According to DFT (PBEsol), ZrGeO$_4$ (space group I4$_1$/a) has an elastic constant C$_{44}$ of 74.63 GPa, a ν (Hill average) of 0.320, a polycrystalline longitudinal elastic wave velocity v$_l$ of 7.553 km s⁻¹, a S-wave velocity of the polycrystalline material of 3.886 km s⁻¹ and an elastic-constant Debye temperature T$_D$ of 593.5 K. At the PET-MAD-S 1.6 (machine-learned potential) level, ordered InP$_{0.5}$Sb$_{0.5}$ (space group I$\bar{4}$2d) shows an elastic constant C$_{44}$ of 33.59 GPa, a ν (Hill average) of 0.299, a Vickers hardness (empirical model) of 3.708 GPa, a polycrystalline longitudinal elastic wave velocity v$_l$ of 4.017 km s⁻¹, a S-wave velocity of the polycrystalline material of 2.151 km s⁻¹ and an elastic-constant Debye temperature T$_D$ of 230.4 K. According to MACE-MPA-0 (machine-learned potential), Ga3ScO6 (space group R-3) has an elastic constant C$_{44}$ of 82.30 GPa, a ν (Hill average) of 0.362, a polycrystalline longitudinal elastic wave velocity v$_l$ of 6.705 km s⁻¹, a S-wave velocity of the polycrystalline material of 3.121 km s⁻¹ and an elastic-constant Debye temperature T$_D$ of 472.6 K. According to PET-OMat-S (machine-learned potential), ordered CsNa$_{0.5}$Li$_{0.5}$S (space group P$\bar{4}$m2) has an elastic constant C$_{44}$ of 9.65 GPa, a ν (Hill average) of 0.280, a polycrystalline longitudinal elastic wave velocity v$_l$ of 3.124 km s⁻¹, a S-wave velocity of the polycrystalline material of 1.728 km s⁻¹ and an elastic-constant Debye temperature T$_D$ of 186.2 K. At the PET-OMat-S (machine-learned potential) level, PtCu$_5$ (space group P$\bar{6}$2m) shows an elastic constant C$_{44}$ of 38.66 GPa, a ν (Hill average) of 0.365, a polycrystalline longitudinal elastic wave velocity v$_l$ of 4.404 km s⁻¹, a S-wave velocity of the polycrystalline material of 2.031 km s⁻¹ and an elastic-constant Debye temperature T$_D$ of 292.7 K. At the SevenNet-l3i5 (machine-learned potential) level, CuAlSnS$_4$ (space group I$\bar{4}$) shows an elastic constant C$_{44}$ of 30.49 GPa, a ν (Hill average) of 0.275, a polycrystalline longitudinal elastic wave velocity v$_l$ of 4.335 km s⁻¹, a S-wave velocity of the polycrystalline material of 2.417 km s⁻¹ and an elastic-constant Debye temperature T$_D$ of 283.9 K. At the DFT-LDA level, ordered Mg$_{0.5}$Zn$_{0.5}$S$_{0.75}$Te$_{0.25}$ (space group P3m1) shows an elastic constant C$_{44}$ of 16.42 GPa, a ν (Hill average) of 0.348, a polycrystalline longitudinal elastic wave velocity v$_l$ of 4.912 km s⁻¹, a S-wave velocity of the polycrystalline material of 2.369 km s⁻¹ and an elastic-constant Debye temperature T$_D$ of 281.5 K. According to SevenNet-0 (machine-learned potential), La$_2$AsTe (space group P4/mmm) has an elastic constant C$_{44}$ of 9.22 GPa, a ν (Hill average) of 0.335, a polycrystalline longitudinal elastic wave velocity v$_l$ of 3.644 km s⁻¹, a S-wave velocity of the polycrystalline material of 1.816 km s⁻¹ and an elastic-constant Debye temperature T$_D$ of 191.7 K. According to DFT (r2SCAN), SrCuAs (space group P63/mmc) has an elastic constant C$_{44}$ of 39.13 GPa, a ν (Hill average) of 0.211, a polycrystalline longitudinal elastic wave velocity v$_l$ of 4.742 km s⁻¹, a S-wave velocity of the polycrystalline material of 2.869 km s⁻¹ and an elastic-constant Debye temperature T$_D$ of 335.1 K. At the hybrid DFT (HSE06) level, BaSrPdAg (space group F$\bar{4}$3m) shows an elastic constant C$_{44}$ of 9.97 GPa, a ν (Hill average) of 0.316, a polycrystalline longitudinal elastic wave velocity v$_l$ of 2.783 km s⁻¹, a S-wave velocity of the polycrystalline material of 1.445 km s⁻¹ and an elastic-constant Debye temperature T$_D$ of 154.3 K. At the SevenNet-l3i5 (machine-learned potential) level, Ti$_5$TaAl$_2$C$_4$ (space group P3m1) shows an elastic constant C$_{44}$ of 75.90 GPa, a ν (Hill average) of 0.276, a polycrystalline longitudinal elastic wave velocity v$_l$ of 7.158 km s⁻¹, a S-wave velocity of the polycrystalline material of 3.979 km s⁻¹ and an elastic-constant Debye temperature T$_D$ of 562.6 K. According to DFT (PBEsol), CaAl$_2$Ge$_2$O$_8$ (space group P$\bar{3}$) has an elastic constant C$_{44}$ of 29.92 GPa, a highest zone-center phonon frequency of the computed cell of 1054 1/cm, a ν (Hill average) of 0.322, a polycrystalline longitudinal elastic wave velocity v$_l$ of 6.575 km s⁻¹, a S-wave velocity of the polycrystalline material of 3.367 km s⁻¹ and an elastic-constant Debye temperature T$_D$ of 469.4 K. According to PET-OMAD-S (machine-learned potential), Y$_4$Sn$_2$N (space group I4/mmm) has an elastic constant C$_{44}$ of 31.72 GPa, a ν (Hill average) of 0.260, a polycrystalline longitudinal elastic wave velocity v$_l$ of 4.797 km s⁻¹, a S-wave velocity of the polycrystalline material of 2.731 km s⁻¹ and an elastic-constant Debye temperature T$_D$ of 312.2 K. According to PET-MAD-S 1.6 (machine-learned potential), ordered KGe$_{0.5}$Sn$_{0.5}$Bi (space group P3m1) has an elastic constant C$_{44}$ of 13.74 GPa, a ν (Hill average) of 0.241, a polycrystalline longitudinal elastic wave velocity v$_l$ of 2.763 km s⁻¹, a S-wave velocity of the polycrystalline material of 1.613 km s⁻¹ and an elastic-constant Debye temperature T$_D$ of 160.9 K. At the PET-OMat-S (machine-learned potential) level, BaAs (space group P$\bar{6}$2m) shows an elastic constant C$_{44}$ of 18.30 GPa, a ν (Hill average) of 0.284, a polycrystalline longitudinal elastic wave velocity v$_l$ of 3.290 km s⁻¹, a S-wave velocity of the polycrystalline material of 1.808 km s⁻¹ and an elastic-constant Debye temperature T$_D$ of 180.0 K. According to PET-OMAD-S (machine-learned potential), LaSi2TaO8 (space group I-4m2) has an elastic constant C$_{44}$ of 50.05 GPa, a ν (Hill average) of 0.337, a polycrystalline longitudinal elastic wave velocity v$_l$ of 6.966 km s⁻¹, a S-wave velocity of the polycrystalline material of 3.452 km s⁻¹ and an elastic-constant Debye temperature T$_D$ of 506.0 K.